Simulation summary

At the rev-vdW-DF2 level, Ir(C$_2$H$_4$)$_2$(acac) adsorbed on the (211) facet of iridium precovered with 7.7 NH per square nanometre (1.82 nm² cell, acac: acetylacetonate) shows a length of the longest Ir-C bond within the adsorbed species of 2.13 Å, a longest C-C bond length in the adsorbate of 1.51 Å, a length of the longest Ir-O bond within the adsorbed species of 2.30 Å and a length of the longest C-O bond within the adsorbed species of 1.29 Å.

At the level of a mean-field microkinetic model on rev-vdW-DF2 (worse than guessing on published processes), the RuF5/AlH3(N(CH3)3) thermal ALD process for RuAl on Al-terminated RuAl(100) (doses: 10 Pa for 2 s then 100 Pa for 10 s, with 5 s purges) (remark: this model missed its lab check; some by-products' volatility is assumed; saturation is unsure, as dense layers rebuild the surface; by-products leave only because the model's crowding weakens their binding; the cycles deposit an excess of the co-reactant's metal, off the film's composition; the amount may depend on the film's assumed reach; the co-reactant alone keeps depositing its own metal; the outcome rests on a by-product's vapour pressure, which is very unsure) shows a net Al deposition per ALD cycle at 400 °C of 13000 atoms/nm² and a net Ru deposition per ALD cycle at 400 °C of 5.9 atoms/nm².

According to r2SCAN, a P-on-In antisite adjacent to Cd on the In site in zinc-blende indium phosphide in F$\bar{4}$3m (charge -1, atom: P with 3 P at 2.21 to 2.26 Å, part of the defect) has a ground-state Bader charge of P of -0.02 e and a Bader charge difference Δq of P (defective minus pristine crystal) of 0.80 e.

According to r2SCAN on r2SCAN+rVV10 geometries, reacted hexafluorobutadiene (split into C4F5 (on O) and F (on Hf)) on aminated m-HfO$_2$(001) (3.8 μ-NH$_2$ nm⁻², 3.8 μ-OH nm⁻²) (adsorbed at an areal density of 0.95/nm²) (remark: the surface is metastable, as it has a lower form; other products may be lower) has a vacuum level with the adsorbate relative to that of the adsorbate-free surface of 0.68 eV.

At the r2SCAN level, Cl bound to the N vacancy in WN (tungsten mononitride) in Pm$\bar{3}$m (Cl coordination: 4 W + 8 N, incl. E$_f$ of the N vacancy, μ_Cl from Cl$_2$(g), μ_N from elemental N) (remark: not checked against measurements) shows a solution energy without ZPE correction of 2.96 eV and a solution energy E$_{sol}$ including zero-point energy of 3.01 eV.

At the RPBE on r2SCAN geometries level, a substitutional Zn impurity in Ta (tantalum) in P4$_2$/mnm (most favorable crystallographically distinct site) (remark: not checked against measurements) shows a Zn defect formation energy (reference: elemental bulk Zn) of 0.11 eV.

At the r2SCAN+rVV10//rev-vdW-DF2 level, the reaction Rh(hfac)(CO)2* → Rh(CO)2* + hfac* on Rh(111) precovered with 10.2 Si per nm² (1.57 nm² cell, hfac: hexafluoroacetylacetonate) (remark: the same calculation in rev-vdW-DF2 missed its lab check on clean surfaces' barriers; the slab's lower magnetic state isn't used) shows a transition-state level on the energy profile, with the gas-phase reactant as zero of -3.56 eV.

According to r2SCAN molecular dynamics, the Ga knock-on in InGaAs$_2$ (CuAu-type ordered zincblende, As_4 first-neighbour shell, 144 atoms, T = 0 K, direction [-0.61 -1 0.69] at 12° to the closest bond, passing 0.5 Å from the As atom 2.4 Å ahead) has a maximum excursion d$_{max}$ of the primary knock-on atom (PKA) following a recoil of 17.2 eV of 1.84 Å.

At the HSE06 on r2SCAN geometries level, substitutional Ga on the Ge site at the 90° Shockley partial dislocation in Ge (germanium) in Fd$\bar{3}$m (Burgers vector 1/6⟨112⟩, line along ⟨110⟩, glide plane (111), core structure: glide set, with the single-period reconstruction, one defect per 16.1 Å of line) (remark: the same calculation in r2SCAN missed its lab check in Si; an electronic state is unsure) shows a segregation energy to the dislocation for charge state -1, sign chosen so that positive means attraction of 0.25 eV.

At the DD-r2SCAN + one-dimensional multiphonon theory with HSE06 coupling level, a N monovacancy adjacent to S on the N site in hexagonal gallium nitride (overall spin moment 0 μB when the defect charge is +2, 1 μB when it is +1) (remark: the pair isn't bound at some charges; from an extrapolated curve; such values missed their lab check badly, and real capture can be far faster) shows an electron-capture cross section of the +2 charge state at 300 K, direct multiphonon process of 2.1e-14 cm².

At the r2SCAN level, ordered Ti-for-Mo substitution (1 per 16 Mo sites) in Mo (molybdenum) in Im$\bar{3}$m (Mo$_{15}$Ti (Pm-3m), neutral cell, [100] uniaxial tension with lateral and shear stresses relaxed) shows an E$_{strain}$ at tensile strain ε = 15% of 291.8 meV/atom and an E$_{strain}$ at tensile strain ε = 17.5% of 361.4 meV/atom.

At the PBEsol at r2SCAN's lattice level, a N interstitial adjacent to a N interstitial in w-aluminum nitride (q = +2, point group Cs) shows a length of the defect's shortest N-N bond of 1.280 Å.

At the HSE06 level, a threefold As with two Ga and one As neighbour, carrying a dangling bond, near the interface of Al$_2$O$_3$ on As-terminated GaAs(001) (1.2 Å into the GaAs from interface 1, the upper As-terminated (001) face of GaAs against Al2O3, total charge 0, reaction: among the atoms of As• + HCl, a step that breaks Cl-H and forms As-H) (remark: one path at one site in one model; a more direct path may be much lower; not checked against measurements) shows an energy of the transition state relative to the neutral passivated site alone and a free H atom of -1.12 eV.

According to r2SCAN+rVV10, an isolated Au atom on a single MoSe$_2$ layer has a d$_{TS}$(ad–Se), shortest, lowest-barrier hop of 2.46 Å, an adatom height at the transition state of the easiest hop, relative to the clean surface's outermost atom of 2.33 Å, a Bader charge at the saddle point of the lowest-barrier hop of -0.13 e and an adatom local spin magnetic moment, magnitude, by Hirshfeld analysis at the saddle of the minimum-barrier hop of 0.62 μ_B.

According to a mean-field microkinetic model on optB88-vdW//rev-vdW-DF2 (worse than guessing on published processes), the thermal ALD process Ni(CH2CHCH2)(C5H5) → SiH$_4$ for NiSi on NiSi(010) with mixed Ni/Si termination, axes b < a < c (doses: 10 Pa for 2 s then 100 Pa for 10 s, with 5 s purges) (remark: this model missed its lab check; growth from the precursor alone may be false; the precursor already loosens a ligand as it lands; the model has no sink for the precursor's carbon, so any that stays limits growth; saturation is unsure, as dense layers rebuild the surface; self-limited growth, off the film's composition, with solid SiC favoured; not yet steady) has a net Ni deposition per ALD cycle at 100 °C of 6.9 atoms/nm², a net Si deposition per ALD cycle at 100 °C of 14 atoms/nm², a net Ni deposition per ALD cycle at 300 °C of 0.35 atoms/nm² and a net Si deposition per ALD cycle at 300 °C of 0.70 atoms/nm².

At the r2SCAN+rVV10 level, a single Mn adatom on bare NiAl(110) (remark: this method missed its lab check on barriers) shows a minimum activation energy for surface diffusion by hopping of 0.425 eV and a surface migration energy by the hopping mechanism, second easiest direction of 0.591 eV.

According to r2SCAN, Cr on the Ti site in TiAlN$_2$ in I4$_1$/amd (atomically ordered alloy) (remark: not checked against measurements) has a heat of solution of chromium (references: bulk Cr and bulk Ti) of 1.87 eV.

At the r2SCAN+rVV10 level, the band of the symmetric In-O stretch of OH bonded to In and Zr (mixed with the Zr-O stretch of OH bonded to In and Zr; antisymmetric Zn-O stretch of O bonded to two Zn and Zr; one mode per cell) at the reacting site after the step O-ZrCl3* + H2O → O-ZrCl2(OH)* + HCl (earlier: ZrCl4 binds at O-H and loses Cl as HCl) on amorphous InGaZnO4 with 6.9 OH per nm² (1.2 nm² cell) (remark: one small patch, and a learned potential made the glass; other bonds also changed, which the equation doesn't show; the product may have lower forms; less sure, as it couples to atoms that were held) shows a weight of the assigned motion in the band of 51 %.

According to PW6B95-D3(BJ)//ωB97X-D3(BJ), the gas-phase protolysis Ti(OH)3Br + H2O → Ti(OH)4 + HBr (remark: the same calculation in ωB97M-V missed its lab check on transition metals' reaction enthalpies) has a ΔH of reaction at 298 K of 34.8 kJ mol⁻¹.

At the r2SCAN on HSE06 geometries level, vanadium on the Si site adjacent to Cl on the C site in 4H-silicon carbide (4H polytype, charge 0, spin 1, on the quasi-cubic site of C and the quasi-cubic site of Si, about Cs symmetry, nucleus: V with 4 C at 1.98 to 2.46 Å and 1 Cl at 2.35 Å, part of the defect and with the most spin) (remark: transition-metal guests' couplings missed their lab check; the orbital term is left out, and may be large) shows an isotropic ⁵¹V hyperfine coupling constant of -53.2 MHz and a ⁵¹V anisotropic hyperfine coupling constant b (A$_∥$ = A$_{iso}$ + 2b) of 36.9 MHz.

At the rev-vdW-DF2//r2SCAN+rVV10 level, the reaction PH3(g) → PH2* + H* (dissociative adsorption; PH2 goes to the Ga atom and H to the As atom) at two bonded surface atoms (bare Ga and bare As) on clean (110) surface of GaAs strained in-plane by +1.5% (periodic surface cell, 1.39 nm²) (remark: r2SCAN+rVV10 missed its lab check on barriers) shows a barrier height referenced to the adsorbed state of 1.31 eV, a transition-state energy relative to the separated reactants of 0.64 eV and an E$_a$,rev of 1.09 eV.

At the HISS level, a Ga dangling bond (backed by three N) after S addition, near the interface of Si$_3$N$_4$ on the polar faces of GaN (0.6 Å deep in GaN, interface 1, Ga-face (0001) GaN/Si$_3$N$_4$) (remark: one site in one model; a lower structure may be missing; the passivant also bonds to other atoms; its rebonding leaves an atom further out short of a bond; the same calculation in HSE06 missed its lab check) shows an E$_t$ − E$_v$ (+1/-1), GaN of 2.19 eV.

According to HSE06 on r2SCAN geometries, an O atom (bonded to 1 In and 2 Ga at 1.91 to 2.26 Å) in amorphous 3:2:1 indium-gallium-zinc oxide (pristine structure from quench run 8) (remark: such values missed their lab check; a learned potential made the glass) has a ¹⁷O C_Q of 5.77 MHz.

According to r2SCAN with half a core hole, an O atom (neighbours Ga at 1.81 Å (which has 4 O), In at 2.15 Å (6 O), In at 2.15 Å (6 O)) in a-In-Ga-O (cation ratio In:Ga = 1:5) (quenched sample no. 5, free of defects, convolved with a 1 eV broadening function, energies calibrated on the observed peak of ZnO) (remark: such values missed their lab check; a learned potential made the glass) has an O K-edge absorption onset at a cross section of 0.25 Mb of 532.23 eV, an O K-edge absorption centroid position in the 528–548 eV window of 538.65 eV, a photon energy of the 1st of 3 absorption maxima at the oxygen K edge of 533.7 eV, an O K-edge XAS peak position (peak 2 of 3) of 535.9 eV and an O K-edge photoabsorption peak location (no. 3 of 3) of 539.8 eV.

According to TASK, interstitial H near the interface of pseudomorphic Al0.5Ga0.5N on GaN(0001) (2.4 Å into the Al0.5Ga0.5N from interface 1, the Ga face, (0001), of GaN against Al0.5Ga0.5N, bonded to 1 N at charge +1, bonded to 1 Al + 2 Ga at charge -1) (remark: one site in one model; one charge is only metastable; the same calculation in HSE06 missed its lab check) has an E$_t$ − E$_v$ (+1/0), GaN of 3.24 eV.

At the harmonic transition-state theory on RPBE//rev-vdW-DF2 level, the reaction Al(iPr-amd)(CH3)* → Al(CH3)* + iPr-amd* on Al-terminated Ni2Al3(10-11) (iPr-amd: N,N'-diisopropylacetamidinate) (remark: DFT didn't follow the whole path) shows a base-10 logarithm of the forward reaction rate constant in s⁻¹ at 200 °C of -1.6, a base-10 logarithm of the forward reaction rate constant in s⁻¹ at 300 °C of 0.9, a base-10 logarithm of the forward reaction rate constant in s⁻¹ at 400 °C of 2.6 and a log10 of the reverse rate constant in s⁻¹ at 300 °C, per site at unit coverages of -7.6.

According to RPBE on r2SCAN geometries, the recoil ejection of H from the surface of initially bare α-quartz SiO2(0001), closed by siloxane bridges, then modified (added HCl: 7.0 per nm²) (kick along the outward normal to the H atom and not to its ligands, which has 1 H-Cl bond to the surface or its ligands and lies 0.05 Å below the highest atom, 1.44 nm² cell at 0 K) (remark: not checked against measurements) has an unrelaxed removal energy of neutral H (all atoms fixed) of 4.40 eV.

According to r2SCAN ΔSCF on r2SCAN+rVV10 geometries, a C atom (bonded to 3 H and C; one of 3 alike) of intact adsorbed AlEt3 on F/Si(100)-(2×1) (1 ML, one F per dimer atom) (adsorbed at an areal density of 0.85/nm²) (remark: not checked against measurements; at best metastable, as a reacted form is lower) has a shift in carbon 1s binding energy from that of carbon bonded to 3 H and one C in the gas-phase AlEt3 monomer of -0.97 eV, a ground-state (initial-state) contribution to the C 1s CLS relative to C bonded to 3 H and C in gas-phase AlEt3 of 0.20 eV and a CLS_FS of C 1s with respect to C bonded to 3 H and C in gaseous AlEt3 of -1.17 eV.

At the HISS level, O-vacancy defect near the interface of an amorphous La$_2$O$_3$ film on amorphous HfO$_2$ (3.5 Å from interface 1 in a-La$_2$O$_3$, coordinated by 4 La) (remark: one site in one model; a metastable level in HSE06; the glass itself may hold the carrier; the defect moves or rebonds away from this site; includes a wider rearrangement of the stack; not converged with the cell's size; a lower structure may be missing; the same calculation in HSE06 missed its lab check) shows a +2/+1 CTL referenced to the VBM of amorphous La$_2$O$_3$ of 4.89 eV.

At the PW6B95-D3(BJ)//ωB97X-D3(BJ) level, the gas-phase ligand exchange Si(OCH3)4 + GeH4 → SiH(OCH3)3 + GeH3OCH3 (remark: not checked against measurements) shows a ΔH of reaction at 298 K of 100.0 kJ mol⁻¹.

According to G0W0@ωB97X-D3(BJ)//ωB97X-D3(BJ), gaseous NiI2 (name: nickel diiodide) (remark: not checked against measurements) has a binding energy of occupied level 7 counted down from the HOMO, degenerate levels counted once of 11.8 eV, a binding energy of occupied level 8 counted down from the HOMO, degenerate levels counted once of 12.8 eV, a binding energy of occupied level 9 counted down from the HOMO, degenerate levels counted once of 13.7 eV, a binding energy of occupied level 10 counted down from the HOMO, degenerate levels counted once of 14.1 eV, a binding energy of occupied level 11 counted down from the HOMO, degenerate levels counted once of 14.7 eV and a binding energy of occupied level 12 counted down from the HOMO, degenerate levels counted once of 15.1 eV.

At the LDA level, perovskite CaTiO$_3$ with 1 La_Ca and 1 Li_Ca substitutions in 8 formula units (most stable of the arrangements considered, mechanically free, symmetry Pm, pseudocubic a, b, c from shortest to longest) (remark: the same calculation in r2SCAN+rVV10 missed its lab check; the perovskite cell's tilts and polarity may come from its cation order; the cell is polar, so this may be a frozen ferroelectric's response) shows a soft-mode frequency along the a axis of 109 cm-1, a soft-mode frequency (E ∥ b) of 108 cm-1, an ω$_{soft}$ (E ∥ c) of 246 cm-1, a soft-mode fraction of the ionic dielectric constant along a of 0.10, a ratio of the soft-mode dielectric strength to the ionic permittivity along b of 0.34 and a soft-mode fraction of the ionic dielectric constant along c of 0.20.